3R-copper indium oxide by DFT (LDA) → calculated Eg 0.46 eV
InGa2N3 in Cmc21 by HSE06@PBE → calculated Eg 1.97 eV
ordered AlSe0.5S0.5, free-standing 2D crystal, same cell size and shape as Ga2SeS by PBE0@PBE → calculated Eg 3.41 eV
Si2HfMo2N5 in R3m by DFT (r2SCAN) → calculated Eg 0.00 eV
AlGaIn2P4 in R3m, 2 GPa by DFT-PBEsol → calculated Eg 0.90 eV; vs experiment: Al0.25Ga0.25In0.5P (alloy, F-43m) at ambient pressure: band gap = 2.25 eV (disordered alloy, at direct-indirect crossover composition)
Hg3S2Se in C2, (001) biaxial strain, ε = +2% by HSE06@PBE → calculated Eg 1.71 eV
Sn4CuAu3 in P2/m, biaxially strained by -2.4% in the (010) plane, cell otherwise fixed by PBE+D3 → calculated Eg 0.00 eV
W4TaCN4 in P-6m2, biaxially strained by +3% in the (0001) plane, cell otherwise fixed by revPBE → calculated Eg 0.00 eV
ScNi in Pm-3m by DFT (r2SCAN) → calculated Eg 0.00 eV
Cu3PSb in P-6m2, on the lattice of Cu3PAs by PBE+D3 → calculated Eg 0.00 eV
AgLiB2Si2 in P-3m1, 3 GPa by r2SCAN+D4 → calculated Eg 0.00 eV
GaInNAs in Pmm2 by vdW-DF-cx → calculated Eg 0.00 eV